Computed values

formula  method  separation work [J/m^2]  shortest distance across the interface [Å]  ΔΦ (Ag relative to FeAl₃Si₂) [eV]
Fm-3m Ag(100) on Pbcn FeAl3Si2(001)  r2SCAN+rVV10  2.32  2.48  -0.42